First-principles data

dissociation of adsorbed Ru(acac)2(CO)$_2$ into Ru(acac)(CO)$_2$* and acac* on ruthenium(0001) bearing an H precoverage of 5.0 nm⁻², 1.59 nm² cell, acac: acetylacetonate by optB88-vdW//rev-vdW-DF2 (remark: the same calculation in rev-vdW-DF2 missed its lab check on clean surfaces' barriers; the search may have missed a lower arrangement of the layer; DFT didn't follow the whole path) → reaction barrier measured from the adsorbed reactant 0.66 eV, transition-state level on the energy profile, with the gas-phase reactant as zero -1.98 eV
HCHO* → CH$_2$* + O* on Mo(110) precovered with 12.5 CO/nm², surface cell area 1.12 nm² by rev-vdW-DF2 (remark: this method missed its lab check on clean surfaces' barriers) → reaction barrier measured from the adsorbed reactant 0.93 eV, transition-state energy relative to the separately adsorbed products 2.23 eV, ΔE$_{TS}$ relative to the clean surface (gas-phase reference for both) 1.90 eV
the reaction Cu(P(CH3)3)(Cp)* → Cu(cyclo[CCHCHCHCH])(P(CH3)3)* + H* on Al/Cu-terminated θ-CuAl2(101) by RPBE//rev-vdW-DF2 (remark: a bond is so stretched that an adsorbate may be little more than its pieces) → reaction barrier measured from the adsorbed reactant 1.18 eV
Rh(C$_2$H$_4$)$_2$(acac)* → Rh(C$_2$H$_4$)$_2$* + acac* on Rh(100), acac: acetylacetonate by r2SCAN+rVV10//rev-vdW-DF2 (remark: the same calculation in rev-vdW-DF2 missed its lab check; DFT didn't follow the whole path) → reaction barrier measured from the adsorbed reactant 0.91 eV, transition-state level on the energy profile, with the gas-phase reactant as zero -2.83 eV
the reaction CH3CH(CH3)OH* → CH3C(CH3)OH* + H* on Ir(111) precovered with 2.9 PF3 per nm², 1.03 nm² cell by RPBE//rev-vdW-DF2 → reaction barrier measured from the adsorbed reactant 0.91 eV, ΔE$_{TS}$ relative to the clean surface (gas-phase reference for both) 0.02 eV
COOH* fragmentation step giving CO* + OH* on a RuAl(110) slab with an Al/Ru mixed termination by rev-vdW-DF2 (remark: this method missed its lab check; the saddle is mainly another motion than the bond's breaking) → reaction barrier measured from the adsorbed reactant 0.41 eV